compound & system & method & remark & surface-normal component of the infrared intensity per cell [km/mol] \\
\hline
α-cristobalite SiO$_{2}$(101) with a single-silanol density of 4.9 nm⁻² & band of the umbrella of CH3 bonded to Hf (one mode per cell) at the reacting site after the step O-H* + Hf(MeCp)2Me(OMe) → O-Hf(MeCp)Me(OMe)* + MeCpH, 1.6 nm² cell & r²SCAN+rVV10 & not checked against measurements; the product may have lower forms & 1.0 \\